Calculated properties

HgGaSbTe [Pmn2_1] by r2SCAN+rVV10 => density 6.91 g/cm³, energy above competing phases 15 meV/atom, cohesive energy 2.46 eV/atom
Li4Ni3Sn3Sb2O16 [Cm] by r2SCAN+U => density 5.72 g/cm³, energy above competing phases 31 meV/atom
Ca3Al2Ge3 [Pnma] by DFT-r2SCAN => density 3.57 g/cm³, energy above competing phases -10 meV/atom, cohesive energy 3.76 eV/atom, states at Fermi level 0.03 per eV per atom
Ba2TaN3 [C2/c] by DFT-r2SCAN => density 6.79 g/cm³, energy above competing phases -256 meV/atom, cohesive energy 5.72 eV/atom
Sc2SbI2 [R-3m] by r2SCAN+rVV10 => density 5.11 g/cm³, energy above competing phases -33 meV/atom, cohesive energy 4.12 eV/atom, states at Fermi level 0.37 per eV per atom
Co3Be5 [Im-3m] by DFT-r2SCAN => density 5.54 g/cm³, energy above competing phases -2 meV/atom, cohesive energy 4.36 eV/atom, states at Fermi level 0.28 per eV per atom
NaVO2F2 [P2_1] by DFT-r2SCAN => density 3.16 g/cm³, energy above competing phases -26 meV/atom, cohesive energy 5.00 eV/atom
zinc blende BAs by r2SCAN+rVV10 => density 5.23 g/cm³, energy above competing phases 7 meV/atom, cohesive energy 4.80 eV/atom; vs expt.: density = 5.22 g/cm³
AgCd2InSe2S2 [Cm] by r2SCAN+rVV10 => density 5.29 g/cm³, energy above competing phases 47 meV/atom, cohesive energy 3.11 eV/atom
Ir2Zn2B [Cmcm] by DFT-r2SCAN => density 13.81 g/cm³, energy above competing phases -10 meV/atom, cohesive energy 5.01 eV/atom, states at Fermi level 0.24 per eV per atom
LaCu3O4 [Pm-3n] by DFT-r2SCAN => density 6.89 g/cm³, energy above competing phases 65 meV/atom, cohesive energy 4.95 eV/atom, states at Fermi level 0.34 per eV per atom
Hg3Cd11 [Immm] by DFT-r2SCAN => density 9.58 g/cm³, energy above competing phases 36 meV/atom, cohesive energy 0.91 eV/atom, states at Fermi level 0.33 per eV per atom
spinel MgRh2O4 by DFT-r2SCAN => density 6.26 g/cm³, energy above competing phases -7 meV/atom, cohesive energy 4.91 eV/atom
Ag16Hg8Ge7WS32 [P1] by DFT-r2SCAN => density 5.63 g/cm³, energy above competing phases 34 meV/atom, cohesive energy 3.09 eV/atom
Ti6C5 [C2/m] by r2SCAN+rVV10 => density 4.75 g/cm³, energy above competing phases -22 meV/atom, cohesive energy 7.20 eV/atom, states at Fermi level 0.27 per eV per atom
Sc2Mo2C3 [C2/m] by DFT-r2SCAN => density 5.79 g/cm³, energy above competing phases -65 meV/atom, cohesive energy 6.55 eV/atom, states at Fermi level 0.32 per eV per atom
CuAu-ordered InGaSb2 [P-4m2] by r2SCAN+rVV10 => density 5.64 g/cm³, energy above competing phases 17 meV/atom, cohesive energy 3.00 eV/atom
Rh3ZnAl2 [P-3m1] by DFT-r2SCAN => density 8.98 g/cm³, energy above competing phases -2 meV/atom, cohesive energy 5.14 eV/atom, states at Fermi level 0.20 per eV per atom
LaAgOSe [P4/nmm] by DFT-r2SCAN => density 7.07 g/cm³, energy above competing phases -45 meV/atom, cohesive energy 5.26 eV/atom
BaLu2Te4 [Pnma] by r2SCAN+rVV10 => density 6.93 g/cm³, energy above competing phases -43 meV/atom, cohesive energy 4.79 eV/atom
CaLu2O4 [Pnma] by DFT-PBEsol => density 8.34 g/cm³, energy above competing phases 32 meV/atom; vs expt.: density = 8.09 g/cm³ (CaFe2O4 type, single crystal, X-ray diffraction)
NaV3O7 [C2] by DFT-r2SCAN => density 3.47 g/cm³, energy above competing phases 19 meV/atom, cohesive energy 5.75 eV/atom
Ca3Pd2 [R-3] by DFT-r2SCAN => density 4.28 g/cm³, energy above competing phases -18 meV/atom, cohesive energy 3.51 eV/atom, states at Fermi level 0.37 per eV per atom
Nb10Ge6S [P-31m] by DFT-r2SCAN => density 8.30 g/cm³, cohesive energy 5.95 eV/atom, states at Fermi level 0.458 per eV per atom
MnSc2O4 [Fd-3m] by r2SCAN+U => density 4.01 g/cm³, energy above competing phases 0 meV/atom
Nb5Si4 [Pnma] by DFT-r2SCAN => density 6.74 g/cm³, energy above competing phases 40 meV/atom, cohesive energy 6.30 eV/atom, states at Fermi level 0.54 per eV per atom
Ba7SrAl16O32 [P1] by DFT-r2SCAN => density 4.01 g/cm³, energy above competing phases 7 meV/atom, cohesive energy 6.26 eV/atom
Sc5Hf3N8 [R-3m] by DFT-r2SCAN => density 7.93 g/cm³, energy above competing phases -6 meV/atom, cohesive energy 7.02 eV/atom, states at Fermi level 0.20 per eV per atom
Hg2ZnTe3 [Cc] by DFT-r2SCAN => density 7.14 g/cm³, energy above competing phases 6 meV/atom, cohesive energy 1.85 eV/atom
Ta5Al3B [P6_3/mcm] by DFT-r2SCAN => density 11.80 g/cm³, energy above competing phases -4 meV/atom, cohesive energy 6.75 eV/atom, states at Fermi level 0.24 per eV per atom
Sc2CuSi2 [C2/m] by DFT-r2SCAN => density 4.21 g/cm³, energy above competing phases 21 meV/atom, cohesive energy 5.00 eV/atom, states at Fermi level 0.55 per eV per atom
Co17Ni12 [I-43m] by DFT-r2SCAN => density 9.01 g/cm³, energy above competing phases 100 meV/atom, cohesive energy 4.62 eV/atom, states at Fermi level 0.87 per eV per atom